We ran RPBE + transition-state theory with r2SCAN vibrations on Ni3Si in Pm-3m (0.2 at.% excess Ni) (remark: the same calculation in r2SCAN missed its lab check on diffusion in compounds; uses lower magnetic states in which it wasn't relaxed) and found that its Arrhenius activation energy at 300 °C of the net-transport (not tracer) diffusivity of Si is 2.81 eV, its log10 of the net-transport (not tracer) diffusivity of Si in cm²/s at 100 °C is -40.6, its log10 of the net-transport (not tracer) diffusivity of Si in cm²/s at 300 °C is -27.5 and its log10 of the net-transport (not tracer) diffusivity of Si in cm²/s at 400 °C is -23.8.

When NbSi2 in P6222 (stoichiometric crystal) is calculated with r2SCAN + transition-state theory with r2SCAN vibrations (remark: this method missed its lab check on diffusion in compounds; a lower path may exist), the Arrhenius activation energy at 300 °C of the net-transport (not tracer) diffusivity of Si (in the basal plane) is 2.90 eV, the log10 of the net-transport (not tracer) diffusivity of Si in cm²/s at 100 °C (in the basal plane) is -40.7, the log10 of the net-transport (not tracer) diffusivity of Si in cm²/s at 300 °C (in the basal plane) is -27.1, the log10 of the net-transport (not tracer) diffusivity of Si in cm²/s at 400 °C (in the basal plane) is -23.3, the prefactor of the net-transport (not tracer) diffusivity of Si (in the basal plane) is 0.03 cm²/s and the activation volume of the net-transport (not tracer) diffusivity of Si (in the basal plane) is 1.00 atomic volumes.

When ZrSi2 in Cmcm (0.2 at.% excess Zr) is calculated with r2SCAN + transition-state theory with r2SCAN vibrations (remark: this method missed its lab check on diffusion in compounds; a lower path may exist), the Arrhenius activation energy at 300 °C of the net-transport (not tracer) diffusivity of Si (along b) is 1.61 eV, the log10 of the net-transport (not tracer) diffusivity of Si in cm²/s at 100 °C (along b) is -24.7, the log10 of the net-transport (not tracer) diffusivity of Si in cm²/s at 300 °C (along b) is -17.1, the log10 of the net-transport (not tracer) diffusivity of Si in cm²/s at 400 °C (along b) is -15.0, the prefactor of the net-transport (not tracer) diffusivity of Si (along b) is 0.001 cm²/s and the activation volume of the net-transport (not tracer) diffusivity of Si (along b) is 0.28 atomic volumes.

When Ru2Si in Pnma (0.2 at.% excess Ru) is calculated with RPBE + transition-state theory with r2SCAN vibrations (remark: the same calculation in r2SCAN missed its lab check on diffusion in compounds; a lower path may exist), the Arrhenius activation energy at 300 °C of the net-transport (not tracer) diffusivity of Si (along c) is 4.23 eV, the log10 of the net-transport (not tracer) diffusivity of Si in cm²/s at 100 °C (along c) is -54.9, the log10 of the net-transport (not tracer) diffusivity of Si in cm²/s at 300 °C (along c) is -35.3 and the log10 of the net-transport (not tracer) diffusivity of Si in cm²/s at 400 °C (along c) is -29.7.

We ran r2SCAN + transition-state theory with r2SCAN vibrations on Ni2Si in Pnma (stoichiometric crystal) (remark: this method missed its lab check on diffusion in compounds; a lower path may exist) and found that its Arrhenius activation energy at 300 °C of the net-transport (not tracer) diffusivity of Si (along c) is 2.83 eV, its log10 of the net-transport (not tracer) diffusivity of Si in cm²/s at 100 °C (along c) is -40.4, its log10 of the net-transport (not tracer) diffusivity of Si in cm²/s at 300 °C (along c) is -27.0, its log10 of the net-transport (not tracer) diffusivity of Si in cm²/s at 400 °C (along c) is -23.3, its prefactor of the net-transport (not tracer) diffusivity of Si (along c) is 0.006 cm²/s and its activation volume of the net-transport (not tracer) diffusivity of Si (along c) is 1.31 atomic volumes.

When LuSi in Cmcm (0.2 at.% excess Lu) is calculated with r2SCAN + transition-state theory with r2SCAN vibrations (remark: this method missed its lab check on diffusion in compounds; a lower path may exist), the Arrhenius activation energy at 300 °C of the net-transport (not tracer) diffusivity of Si (along a) is 3.54 eV, the log10 of the net-transport (not tracer) diffusivity of Si in cm²/s at 100 °C (along a) is -50.0, the log10 of the net-transport (not tracer) diffusivity of Si in cm²/s at 300 °C (along a) is -33.3, the log10 of the net-transport (not tracer) diffusivity of Si in cm²/s at 400 °C (along a) is -28.7, the prefactor of the net-transport (not tracer) diffusivity of Si (along a) is 0.006 cm²/s and the activation volume of the net-transport (not tracer) diffusivity of Si (along a) is 0.98 atomic volumes.

When RhSi in P213 (0.2 at.% excess Si) is calculated with r2SCAN + transition-state theory with r2SCAN vibrations (remark: this method missed its lab check on diffusion in compounds; a lower path may exist), the Arrhenius activation energy at 300 °C of the net-transport (not tracer) diffusivity of Si is 2.96 eV, the log10 of the net-transport (not tracer) diffusivity of Si in cm²/s at 100 °C is -37.9, the log10 of the net-transport (not tracer) diffusivity of Si in cm²/s at 300 °C is -23.9, the log10 of the net-transport (not tracer) diffusivity of Si in cm²/s at 400 °C is -20.0, the prefactor of the net-transport (not tracer) diffusivity of Si is 100 cm²/s and the activation volume of the net-transport (not tracer) diffusivity of Si is 1.87 atomic volumes.

We ran PBEsol + transition-state theory with r2SCAN vibrations on CaSi in Cmcm (stoichiometric crystal) (remark: the same calculation in r2SCAN missed its lab check on diffusion in compounds; a lower path may exist) and found that its Arrhenius activation energy at 300 °C of the net-transport (not tracer) diffusivity of Si (along c) is 2.14 eV, its log10 of the net-transport (not tracer) diffusivity of Si in cm²/s at 100 °C (along c) is -30.4, its log10 of the net-transport (not tracer) diffusivity of Si in cm²/s at 300 °C (along c) is -20.4 and its log10 of the net-transport (not tracer) diffusivity of Si in cm²/s at 400 °C (along c) is -17.6.